Computed values

Crystal	Symmetry	Case	Method	Remark	Surface formation energy [J/m²]
Al5AuPtLa(100) surface	No. 44	8.3 Å film	r2SCAN+rVV10	doubtful: it includes the strain energy of another functional's geometry	1.5